Computed values

At the DFT (r2SCAN) level, an O atom (bonded to 1 In, 1 Ga and 1 Zn at 1.78 to 2.07 Å) in amorphous InGaZnO4 (defect-free, quenched sample 1) (remark: such values missed their lab check; a learned potential made the glass) shows a quadrupole coupling C_Q of ¹⁷O of 5.08 MHz and a field-gradient asymmetry η of 0.75. According to LAK on r2SCAN geometries, an O atom (bonded to 3 In and 1 Ga; 2.88 Å from the defect) at interstitial H (charge -1; as a hydroxyl; nearest metals Ga at 2.3 Å, Ga at 2.4 Å, Ga at 2.5 Å, In at 2.5 Å and In at 2.8 Å) in amorphous In-Ga-Zn oxide (In:Ga:Zn = 2:3:1) (remark: such values missed their lab check; a learned potential made the glass; it may ionize in a larger cell; metals trap two of the electrons, and in HSE06 such forms are almost never as stable as charge +1; the sign means little, as η is near 1) has a quadrupole coupling C_Q of ¹⁷O of -2.72 MHz. According to LAK on r2SCAN geometries, an O atom (bonded to 1 In, 1 Ga and 1 Zn; 3.38 Å from the defect) at an O vacancy holding one H (charge +1; as H on metal; the missing O was bonded to 3 In and 1 Zn; nearest metals Zn at 1.9 Å, In at 2.1 Å, In at 2.5 Å, In at 2.6 Å and Zn at 3.5 Å) in amorphous phase of In-Ga-Zn-O with 2:1:1 cation stoichiometry (remark: such values missed their lab check; a learned potential made the glass) has a quadrupole coupling C_Q of ¹⁷O of 5.07 MHz. At the DFT (r2SCAN) level, an O atom (bonded to 3 In and 1 Zn; 3.69 Å from the defect) at an O vacancy (charge 0; the missing O was bonded to 2 In, 1 Ga and 1 Zn; nearest metals Ga at 1.6 Å, In at 1.8 Å, Zn at 2.3 Å, In at 2.7 Å and In at 3.5 Å) in amorphous phase of In-Ga-Zn-O with 5:1:6 cation stoichiometry (remark: such values missed their lab check; a learned potential made the glass) shows a quadrupole coupling C_Q of ¹⁷O of 2.41 MHz and a field-gradient asymmetry η of 0.72. According to HSE06 on r2SCAN geometries, an O atom (bonded to 1 In and 2 Ga; 2.72 Å from the defect) at interstitial H (charge +1; as a hydroxyl; nearest metals Ga at 2.4 Å, In at 2.7 Å, Ga at 3.0 Å, Ga at 3.0 Å and In at 3.1 Å) in amorphous indium gallium oxide with an atomic In:Ga ratio of 1:1 (remark: such values missed their lab check; a learned potential made the glass) has a quadrupole coupling C_Q of ¹⁷O of 5.94 MHz. At the DFT (r2SCAN) level, an O atom (bonded to 4 Zn; 2.38 Å from the defect) at an O vacancy holding two H (charge 0; as two H on metals; the missing O was bonded to 1 In, 1 Ga and 2 Zn; nearest metals Zn at 1.7 Å, Ga at 1.9 Å, Zn at 2.3 Å, In at 2.4 Å and Zn at 3.5 Å) in amorphous phase of In-Ga-Zn-O with 1:3:2 cation stoichiometry (remark: such values missed their lab check; a learned potential made the glass) shows a quadrupole coupling C_Q of ¹⁷O of 2.77 MHz and a field-gradient asymmetry η of 0.77. At the HSE06 on r2SCAN geometries level, an O atom (bonded to 2 In and 2 Zn; 2.65 Å from the defect) at an O vacancy holding two H (charge 0; as two H on metals; the missing O was bonded to 4 Zn; nearest metals Zn at 1.9 Å, Zn at 2.0 Å, Zn at 2.1 Å, Zn at 2.1 Å and Zn at 3.7 Å) in amorphous phase of In-Ga-Zn-O with 1:1:4 cation stoichiometry (remark: such values missed their lab check; a learned potential made the glass; includes a lasting rearrangement of the glass) shows a quadrupole coupling C_Q of ¹⁷O of -2.66 MHz. According to DFT (r2SCAN), an O atom (bonded to 1 In, 2 Ga and 1 Zn at 1.88 to 2.28 Å) in amorphous phase of In-Ga-Zn-O with 1:2:1 cation stoichiometry (sample 3, generated by quenching, no defect introduced) (remark: such values missed their lab check; a learned potential made the glass) has a quadrupole coupling C_Q of ¹⁷O of 1.25 MHz and a field-gradient asymmetry η of 0.61. At the HSE06 on r2SCAN geometries level, an O atom (bonded to 2 In and 2 Zn; 3.14 Å from the defect) at interstitial H (charge -1; as a hydroxyl; nearest metals Zn at 2.5 Å, In at 2.7 Å, Ga at 2.7 Å, Ga at 2.9 Å and Ga at 3.0 Å) in amorphous phase of In-Ga-Zn-O with 2:1:2 cation stoichiometry (remark: such values missed their lab check; a learned potential made the glass; it may ionize in a larger cell; metals trap two of the electrons, and in HSE06 such forms are almost never as stable as charge +1; includes a lasting rearrangement of the glass) shows a quadrupole coupling C_Q of ¹⁷O of 2.55 MHz. At the DFT (r2SCAN) level, an O atom (bonded to 3 In; 3.63 Å from the defect) at interstitial H (charge +1; as a hydroxyl; nearest metals In at 2.6 Å, In at 2.6 Å, In at 2.6 Å, In at 3.1 Å and In at 3.5 Å) in amorphous In2O3 (remark: such values missed their lab check; a learned potential made the glass) shows a quadrupole coupling C_Q of ¹⁷O of 5.59 MHz and a field-gradient asymmetry η of 0.54. At the HSE06 on r2SCAN geometries level, an O atom (bonded to 2 In and 2 Zn; 3.01 Å from the defect) at an O vacancy (charge +2; the missing O was bonded to 1 In, 1 Ga and 2 Zn; nearest metals Zn at 2.1 Å, Zn at 2.2 Å, In at 2.4 Å, Ga at 2.5 Å and In at 3.0 Å) in amorphous phase of In-Ga-Zn-O with 2:1:3 cation stoichiometry (remark: such values missed their lab check; a learned potential made the glass) shows a quadrupole coupling C_Q of ¹⁷O of 2.98 MHz. According to HSE06 on r2SCAN geometries, an O atom (bonded to 3 In and 1 Ga; 2.89 Å from the defect) at an O vacancy holding one H (charge -1; as H on metal; the missing O was bonded to 3 In and 1 Ga; nearest metals In at 2.0 Å, Ga at 2.1 Å, In at 2.5 Å, In at 3.3 Å and In at 3.6 Å) in amorphous In-Ga oxide (In:Ga = 3:1) (remark: such values missed their lab check; a learned potential made the glass; it may ionize in a larger cell; metals trap two of the electrons, and in HSE06 such forms are almost never as stable as charge +1; includes a lasting rearrangement of the glass; the sign means little, as η is near 1) has a quadrupole coupling C_Q of ¹⁷O of -2.76 MHz. According to LAK on r2SCAN geometries, an O atom (bonded to 2 In and 2 Zn; 3.91 Å from the defect) at interstitial H (charge -1; as a hydroxyl; nearest metals Zn at 2.4 Å, Zn at 2.5 Å, Zn at 2.6 Å, Zn at 2.6 Å and Zn at 2.7 Å) in amorphous indium zinc oxide with an atomic In:Zn ratio of 1:3 (remark: such values missed their lab check; a learned potential made the glass; it may ionize in a larger cell; metals trap two of the electrons, and in HSE06 such forms are almost never as stable as charge +1) has a quadrupole coupling C_Q of ¹⁷O of -1.86 MHz. At the HSE06 on r2SCAN geometries level, an O atom (bonded to 2 In and 1 Ga; 3.25 Å from the defect) at interstitial H (charge +1; as a hydroxyl; nearest metals Zn at 2.4 Å, In at 2.5 Å, Ga at 2.6 Å, Ga at 2.9 Å and In at 2.9 Å) in amorphous In-Ga-Zn oxide (In:Ga:Zn = 3:1:2) (remark: such values missed their lab check; a learned potential made the glass; includes a lasting rearrangement of the glass) shows a quadrupole coupling C_Q of ¹⁷O of 5.11 MHz. According to LAK on r2SCAN geometries, an O atom (bonded to 2 In and 1 Ga; 2.85 Å from the defect) at an O vacancy holding one H (charge +1; as H on metal; the missing O was bonded to 3 In and 1 Zn; nearest metals In at 1.9 Å, Zn at 2.0 Å, In at 2.5 Å, In at 3.1 Å and Zn at 3.5 Å) in amorphous phase of In-Ga-Zn-O with 4:2:3 cation stoichiometry (remark: such values missed their lab check; a learned potential made the glass) has a quadrupole coupling C_Q of ¹⁷O of 3.55 MHz.